compound & space group & functional & low-frequency dielectric constant \\
\hline
monoclinic Al2InSb3 & Cc, no. 9 & r²SCANh & 12.3 \\
monoclinic Ga2Si2O7 & P2_1/c, no. 14 & r2SCAN meta-GGA & 8.2 \\
Cu2InBS4 & I-4 & B3LYP & 9.7 \\
double perovskite TiZnGd2O6 & - & r²SCAN, with HSE06's ε∞ & 31.4 \\
rhombohedral ScSbO3 & R3m, no. 160 & r2SCAN meta-GGA & 11.6 \\
rhombohedral NiGeO3 & R-3, no. 148 & r²SCAN+U, with HSE06's ε∞ & 10.5 \\
Gd3AlS6 & Cmc21 & r²SCAN, with HSE06's ε∞ & 12.6 \\
tetragonal ordered ZnSe0.2S0.8 & I-4, no. 82 & r²SCANh & 8.4 \\